DFT results

GGA-PBE run on orthorhombic HfTa2NbO8 [Imm2], -2% [010] uniaxial strain finished: DOS within ~0.4 eV of E_F = 0.383 states/eV per atom, ΔE vs. the undeformed cell = 5.818 meV/atom, σ (uniaxial, tension positive) = -7.128 GPa
rSCAN run on SrMgTi2O6 [I4mm] (remark: doubtful: it includes the strain energy of another functional's geometry) finished: formation energy from the elements = -3.2 eV per atom